DFT results

## AlN, Si incorporated on the Al sublattice complexed with a native N interstitial, charge -1, spin 1/2, about C1 symmetry, nucleus: Al with 4 N at 1.89 to 1.93 Å, 2.7 Å from the atom with the most spin
HSE06 results
remark: this charge is never the stable one; the isotropic part lacks core polarization
smallest-magnitude principal value of the ²⁷Al hyperfine tensor: 7.75 MHz
intermediate-magnitude principal component of A(²⁷Al): -11.1 MHz
largest-magnitude principal value of the ²⁷Al hyperfine tensor: -11.2 MHz

## 2H-MoTe2 in P63/mmc, Sr on Mo's site, in the growth that favours it most, with chemical potentials relative to the elements of -4.04 eV for Sr and -0.92 eV for Mo
r2SCAN+rVV10 with HSE06 band edges results
remark: not converged with the cell's size; not checked against measurements
defect formation energy ΔHD,q (q = 0, EF = EV): 4.95 eV

## bilayer of GaSe-type GaInS2 (S-In-Ga-S from the bottom) on GaSe in AbbA AccA stacking, bottom-up stacking notation, uppercase anions, strained into a commensurate 1×1 cell
optB86b-vdW results
remark: not checked against measurements; sensitive to the choice of valence shells
ΔE w.r.t. AbbA BaaB stacking: 69.82 meV per unit cell
van der Waals gap (distance between facing atomic planes): 3.735 Å

## one Cl atom replacing one O atom in amorphous In-Ga oxide (In:Ga atomic ratio 1:5)
HISS results
remark: a learned potential made the glass; not checked against measurements
standard deviation σ of the site-resolved reaction energies for filling oxygen vacancies of charge 0 from ½Cl2 to give defects of charge +1 with the Fermi level at the bottom of the conduction band: 0.48 eV

## cubic Y2O3 in Ia-3, no. 206, Al incorporated on the Y sublattice complexed with N incorporated on the O sublattice, most stable configuration of each charge state
HSE06 results
remark: the supercell may bias an open shell's anisotropy; not checked against measurements
(+2/0) charge transition level above the VBM at -1.5% hydrostatic volume change: 2.239 eV
(+2/0) charge transition level above the VBM at +1.5% hydrostatic volume change: 2.332 eV
thermodynamic transition level +2/0 above the valence band edge for -2% biaxial strain on (001), in the most stable defect orientation: 2.204 eV
thermodynamic transition level +2/0 above the valence band edge for +2% biaxial strain on (001), in the most stable defect orientation: 2.307 eV
defect level E(+2/0) − Ev in the most stable orientation, uniaxially stressed along [110] to -1% strain: 2.297 eV
defect level E(+2/0) − Ev in the most stable orientation, uniaxially stressed along [110] to +1% strain: 2.309 eV

## clean wurtzite ZnO(10-10) slab, ordered monolayer of the sulfonic acid C6H6O3S (R-SO3H → RSO3* + H*, R = phenyl, H* on a surface anion), grafting density 3.98 molecules/nm², 2 per simulation cell
rev-vdW-DF2 results
remark: not checked against measurements
per-molecule reaction energy ΔEr (from the uncoated surface and gaseous reactant, ΔEr < 0 favorable): -2.68 eV
ΔE_rxn per unit area (vs uncoated surface + gas, negative if exothermic): -10.7 eV/nm²

## a Si dangling bond (backed by two Si and one O) near the interface of HfO2 on Si(001), 0.4 Å into the Si from interface 1, the upper (001) face of Si against HfO2, total charge 0, reaction: Si• + HCl → Si-Cl + H
r2SCAN results
remark: one path at one site in one model; the released atom ends up bonded, not free; the start was held apart, and is no minimum; a doubtful saddle; no saddle lies above both ends; the climb out of an intermediate well exceeds this barrier; more than one step, with one saddle converged; not checked against measurements
forward reaction barrier: 0.00 eV

## decomposition of adsorbed SiBr3 to adsorbed SiBr2 and adsorbed Br on silicon-terminated HfSi(210) (indexed with b < c < a)
r2SCAN+rVV10//rev-vdW-DF2 results
remark: the same calculation in rev-vdW-DF2 missed its lab check
transition-state energy relative to the adsorbed reactant: 0.08 eV

## a Si vacancy near the interface of SiO2 on Si0.5Ge0.5(001) strained to Si, 4.9 Å into the Si0.5Ge0.5 from interface 1, at a site bonded to 2 Ge + 2 Si
TASK results
remark: one site in one model; one charge is only metastable; a nearby site is lower; a lower state of another sort isn't counted; a broken-symmetry spin state; the same calculation in HSE06 missed its lab check
Et − Ev (+1/0), Si0.5Ge0.5: -0.54 eV

## amorphous SiO2 with 4.1 OH/nm², band of the rock of CH3 bonded to C (mixed with the N-C stretch of CH2 bonded to C and N; C-C stretch of CH3 bonded to C; the lower in wavenumber of 2 such; one mode per cell) at the reacting site before the step O-H* + (O)2Hf(NEtMe)2* → (O)3Hf(NEtMe)* + HNEtMe (earlier: Hf(NEtMe)4 binds at O-H and loses NEtMe as HNEtMe, then the grafted group loses NEtMe as HNEtMe to another O-H), supercell cross-section 1.5 nm²
PBEsol results
remark: not checked against measurements; one small patch, and a learned potential made the glass; rough, from few k-points
infrared intensity per cell, sum of the two in-plane polarizations: 3.6 km/mol

## amorphous InGaZnO_x (In/Ga/Zn molar ratio 3/2/1), O atom (bonded to 2 In and 2 Ga at 1.91 to 2.28 Å), sample 3, generated by quenching, no defect introduced
HSE06 on r2SCAN geometries results
remark: such values missed their lab check; a learned potential made the glass; the sign means little, as η is near 1
¹⁷O QCC (C_Q): 2.64 MHz

## Ta(110) at a terrace loading of 0.8 Cl/nm², etch step *Ta + *Cl → TaCl(g) (the Ta is an adatom, and takes Cl from the terrace), 1.23 nm^2 surface supercell
r2SCAN+rVV10 results
remark: not checked against measurements; a higher saddle may lie on the way
barrier height: 0.82 eV
energy barrier of the back reaction from the adsorbed products: 0.21 eV

## 4H-SiC in P63mc, Be on Si's site next to F on C's site, 4H polytype, charge -1, on the C site with 4 Si at 1.89 Å and the Si site with 4 C at 1.89 to 1.90 Å
r2SCAN results
average Bader charge of 2 C atoms 2.1 Å from the defect center: -2.76 e
net atomic charge from Bader analysis for one C atom 2.5 Å from the center of the defect: -2.76 e
net atomic charge from Bader analysis for one Si atom 2.5 Å from the center of the defect: 2.85 e
mean Bader charge on the 2 Si atoms in the lower-valued of 2 groups at 2.8 Å from the defect centre: 2.04 e
2-atom average QTAIM charge for the higher-valued of 2 kinds of Si site 2.8 Å from the defect centre: 2.74 e
average Bader charge of 2 Si atoms 3.1 Å from the defect center: 2.72 e

## polar orthorhombic (Pca21) Hf0.25Zr0.75O2 with Ti on 6.25% of the cation sites, stress-free, one quasi-random Zr23Hf7Ti2O64 cell
LDA results
remark: not checked against measurements
a-axis lattice constant: 5.193 Å
b-axis lattice parameter: 4.986 Å
c-axis lattice constant: 5.007 Å

## hydroxylated anatase TiO2(001) at a terminal OH coverage of 4.7 nm⁻², C atom (in C11H24N3Zr; bonded to 3 H and N; one of 6 alike) of reacted ZrCp(NMe2)3 (turned into C11H24N3Zr (with H from the slab, on O)), coverage 0.78 × 10¹⁴ cm⁻²
r2SCAN ΔSCF on r2SCAN+rVV10 geometries results
remark: its lab check passed, but had no case like this; the real surface's full reconstruction is left out; other products may be lower
C 1s binding energy (referenced to the vacuum level of the adsorbate-free surface, calibrated to one measured line): 290.66 eV

## reaction Rh(CH2CHCH2)(CO)2* → Rh(CH2CHCH)(CO)2* + H* on Si-terminated MnP-type RhSi(011) (axes b < a < c) precovered with 12.6 Si per nm², cell cross-section 1.58 nm^2
optB88-vdW//rev-vdW-DF2 results
remark: the same calculation in rev-vdW-DF2 missed its lab check on clean surfaces' barriers; an adsorbed state may be short-lived; the surface itself rearranges; the search may have missed a lower arrangement of the layer
transition-state energy relative to the adsorbed reactant: 1.20 eV

## reaction Rh(MeCp)* → Rh(cyclo[C(CH2)CHCHCHCH])* + H* on Rh(211) precovered with 5.6 O per nm², cell cross-section 1.07 nm^2
rev-vdW-DF2 results
remark: this method missed its lab check on clean surfaces' barriers; the search may have missed a lower arrangement of the layer
transition-state energy relative to the adsorbed reactant: 0.83 eV
reverse activation barrier from the separately adsorbed products: 0.97 eV

## clean Pt(111) surface, F atom (bonded to Pt of the surface) of the adsorbed product of the step MoF6 → MoF5* + F*, coverage 0.94 × 10¹⁴ cm⁻²
r2SCAN+rVV10 results
remark: the program warned about the relaxation's electronic state; the product may have lower forms
adsorbate–substrate bond distance d(F–Pt): 1.95 Å
z − z(top heavy atom of the adsorbate-free surface): 2.0 Å

## silicon diffusion in bulk body-centered cubic tungsten
PBEsol results
remark: the same calculation in r2SCAN missed its lab check
energy of Si in the substitutional position above its ground-state configuration there: 0.00 eV
excess energy of the Si_W–V_W defect complex over the most favorable Si state there: 3.13 eV

## clean Al(111) surface, surface Al atom (bonded to 8 Al, and to O of the adsorbate; 0.2 Å above the adsorbate-free surface's top heavy atom) beside intact adsorbed HCOOH, coverage 0.91 × 10¹⁴ cm⁻²
RPBE ΔSCF on r2SCAN+rVV10 geometries results
remark: its lab check passed, but had no case like this
Al 2p3/2 core-level binding energy relative to EF (calibrated against one experimental peak): 73.12 eV
Al 2p3/2 core-level shift with respect to the substrate line: 0.48 eV

## amorphous In-Ga-Zn oxide (In:Ga:Zn = 4:2:3), O atom (of those within 4 Å) whose 1s level changes most at an O vacancy (charge +2)
r2SCAN with half a core hole results
remark: such values missed their lab check; a learned potential made the glass; some sites aren't minima in HSE06; some sites include a lasting rearrangement of the glass
mean O K-edge onset energy of the 3 sites coordinated by 3 In and 1 Zn (at a cross section of 0.25 Mb, 1 eV broadening, aligned to the experimental ZnO peak): 530.86 eV
centroid of the O K-edge X-ray absorption spectrum between 528 and 548 eV, broadened by 1 eV, aligned to the experimental peak of ZnO and averaged over 24 sites: 538.61 eV
center of gravity of the O K-edge absorption spectrum between 528 and 548 eV (broadened by 1 eV, calibrated against the measured peak of ZnO, lowest of 24 sites): 537.87 eV
center of gravity of the O K-edge absorption spectrum between 528 and 548 eV (broadened by 1 eV, calibrated against the measured peak of ZnO, highest of 24 sites): 539.38 eV
1σ scatter in the centre of gravity of the oxygen K-edge absorption among 24 sites: 0.40 eV
mean O K-edge centroid energy for O bonded to 2 In, 1 Ga and 1 Zn (5 sites, 528–548 eV window, 1 eV broadening, calibrated against the experimental ZnO peak): 538.76 eV

## amorphous InGaZnO_x (In/Ga/Zn molar ratio 1/2/1), 12 O atoms (those within 4 Å of the defect) at an O vacancy (charge +2; the missing O was bonded to 2 Ga and 1 Zn; nearest metals Ga at 1.9 Å, Zn at 2.3 Å, Ga at 2.6 Å, Zn at 3.2 Å and Zn at 3.2 Å)
r2SCAN results
remark: not checked against measurements; a learned potential made the glass; without the cell's charged background, about 0.2 eV higher per unit of positive charge
mean O 1s ΔBE (initial state, same atoms, defective minus defect-free): 0.11 eV

## cluster of 4 rhenium atoms on an octahedrally coordinated (1T) HfS2 monolayer, energetically best mounded or standing shape
r2SCAN+rVV10 results
minimum Re-Re interatomic distance in the cluster: 2.35 Å
d_min to surface S: 2.40 Å
Bader net charge on the supported cluster (positive = electron-deficient): 1.11 e
cluster-projected net spin moment, Hirshfeld scheme: 1.5 μ_B
energy to detach the cluster from the support with its shape held frozen (positive if bound): 8.37 eV

## SnF4(001), ligand transfer F* + GeCl4 → Cl* + GeFCl3, which hands Cl to a top Sn atom (originally bonded to 6 F), 1.65 nm² cell
transition-state theory on r2SCAN+rVV10 results
remark: this method missed its lab check on barriers
log10 of the rate in s⁻¹ at which a free site reacts over the barrier with the gas at 1 Torr, 150 °C: -6.6
log10 of the rate in s⁻¹ at which a free site reacts over the barrier with the gas at 1 Torr, 250 °C: -5.2
log10 of the rate in s⁻¹ at which a free site reacts over the barrier with the gas at 1 Torr, 350 °C: -4.3
log10 of the first-order rate constant in s⁻¹ for reaction of the adsorbed reactant at 150 °C: 0.7
log10 of the first-order rate constant in s⁻¹ for reaction of the adsorbed reactant at 250 °C: 2.8
log10 of the first-order rate constant in s⁻¹ for reaction of the adsorbed reactant at 350 °C: 4.2